HSE run on Eu2MgGa3 (space group Cm) finished: average volume per atom = 24.6 Å^3/atom
optB86b-vdW run on N8O16Sb7AsF48 (space group Immm, no. 71) finished: average volume per atom = 13.6 Å^3/atom